Computed values

crystal; symmetry; method; elastic constant C33 [GPa]; elastic constant C44 [GPa]; Poisson's ratio (Hill average); longitudinal speed of sound in a polycrystal [km/s]; transverse speed of sound in a polycrystal [km/s]; elastic Debye temperature [K]
Hf2PdGe2; P4/mbm; PBEsol; 227.7; 110.0; 0.283; 4.730; 2.601; 335.2
YTi2Rh3; P4/mmm; PBEsol; 266.9; 46.10; 0.350; 5.231; 2.513; 333.2
Co2NiGa3; P4/mmm; PBEsol; 207.9; 114.8; 0.346; 5.514; 2.679; 395.8
Hf4Ru5Sn; P4/mmm; PBEsol; 396.6; 88.21; 0.288; 5.113; 2.788; 364.1